Crystal; System; Method; Remark; Thermodynamically stable charge state for EF at the Si₀.₇₅Ge₀.₂₅ valence band maximum [e]; Lowest-energy charge state with the Fermi level at the Si₀.₇₅Ge₀.₂₅ CBM [e]
a Ge vacancy near the interface of SiO2 on Si0.75Ge0.25(110) strained to Si; 2.9 Å into the Si0.75Ge0.25 from interface 1, at a site bonded to 1 Ge + 3 Si; HISS; "one site in one model; shallow levels aren't counted"; 0.00; -2